Calculated properties

1. CrIn2Se2S2 in Imma: HSE06 theoretical band gap 0.00 eV
2. Cs2N3Br in P4/mbm: HSE06 theoretical band gap 5.19 eV
3. YRhAl4Ge2 in R-3m, (11-20) slab, 4.1 Å film: HSEsol theoretical band gap 0.00 eV
4. Pd3In in P63/mmc, (0001) slab, 20.4 Å film: HSE06 theoretical band gap 0.00 eV
5. SnPt2Se6 in P-31m: LDA theoretical band gap 0.51 eV
6. K3AuBr2 in Immm: BEEF-vdW theoretical band gap 3.34 eV
7. HfSbTe in Immm: r²SCAN theoretical band gap 0.00 eV
8. CsScTe2 in Cmcm: HSE06 theoretical band gap 1.65 eV